orthorhombic ZnGeN2, sheared by +1.5% between the [001] and [010] axes; PBE+D3(BJ); conduction-band effective mass 0.18 m_e
CaF2-type AuIn2; GGA-PBE (remark: doubtful); ρ_calc 9.460 g/cm³; vs experiment: density 10.3 g/cm³
hexagonal ZrTiVN (#187), -2% biaxial strain parallel to (0001); GGA-PBEsol; calculated bandgap energy 0.00 eV
trigonal In2AlN3 (#156); PET-OMAD-S (machine-learned potential); bulk modulus B 148 GPa
trigonal RuMo2Si6 (#164); r²SCAN; atomic volume 15.3 Å³/atom
orthorhombic MgCd3Se4 (#38), uniaxial [100] strain of -1.5%; GGA-PBE; reciprocal of the direction-averaged inverse hole effective mass 0.230 m_e; E_strain 0.917 meV per atom; uniaxial stress σ (positive in tension) -0.655 GPa
orthorhombic Sc2AlN3 (#71); GGA-PBE; ε_s 163.2
hexagonal WMoSe4 (#187), +1.2% biaxial strain parallel to (0001); PBE+D3(BJ); atomic volume 20.2 Å³/atom